Simulation summary

| formula | space group | case | method | remark | result |
|---|---|---|---|---|---|
| Y3InP4 | Pm-3m | neutral Y-on-In antisite, 32-atom cell, from the pure elements | r²SCAN | - | defect formation energy -3.86 eV |
| I8PbSn3 | P-3m1, no. 164 | - | PBE+D3(BJ) | - | hole mass (harmonic mean over directions) 0.685 m_e; shear modulus (Hill average) 7.31 GPa; Young's modulus (Hill average) 18.70 GPa; elastic constant C11 28.48 GPa; elastic constant C12 8.68 GPa; elastic constant C13 8.85 GPa |
| scheelite-type MoO4Sr | - | neutral O_i defect, relative to the pure elements, supercell of 24 atoms | LAK | doubtful: it includes the strain energy of another functional's geometry | defect formation energy 1.42 eV |
| ordered Nb0.5Ta0.5C | P4/mmm, no. 123 | (110)-oriented surface, 9.0 Å thick film | GGA-PBEsol | - | work function 3.55 eV |
| Ba4As3 | I-43d | neutral As vacancy, 28-atom cell | GGA-PBEsol | - | density of states within about 0.4 eV of the Fermi level 0.289 states/eV per atom |
| ordered ScIn0.5Al0.5O3 | R3, no. 146 | Er_Sc defect (site 2 of 2), sublattice concentration 1/8 | GGA-PBEsol | - | net spin moment of the cell 3 μB; largest spin moment on one atom 2.861 μB |
| NbWTe4 | Cm | P substituting for Te (site 2 of 4), 1 in 24 | LDA | - | density of states within about 0.4 eV of the Fermi level 0.482 states/eV per atom |
| IrTe2 | - | thin film exposing the (100) face, ~10 Å thick | GGA-PBE | - | work function 4.72 eV |